Simulation summary

* AuAgCs3I (#15): r2SCAN+D3(BJ) (remark: doubtful: it includes the strain energy of another functional's geometry) mixing energy relative to Cs3Au2I and Cs3Ag2I in the C2/c structure 1.168 meV per atom
* Cs6AgAu3I2 (C2): PBE0 (remark: doubtful: it includes the strain energy of another functional's geometry) mixing energy relative to Cs3Au2I and Cs3Ag2I in the C2/c structure 0.742 meV per atom
* AuAg3Cs6I2 (#5): PBEsol mixing energy relative to Cs3Au2I and Cs3Ag2I in the C2/c structure 0.350 meV per atom